Computed values

Within LAK on r2SCAN geometries, a Ga atom (bonded to 4 O; to 5 O without the defect; 2.23 Å from the defect) at an O vacancy holding two H (charge 0; as two H on metals; the missing O was bonded to 2 Ga and 1 Zn; nearest metals Zn at 1.8 Å, Ga at 2.0 Å, Ga at 2.2 Å, In at 3.6 Å and Zn at 3.7 Å) in a-InGaZnO4 model prepared by cooling at 270 K/ps (remark: such values missed their lab check; a learned potential made the glass; includes a lasting rearrangement of the glass) is found to have a C_Q(⁷¹Ga) of 29.3 MHz.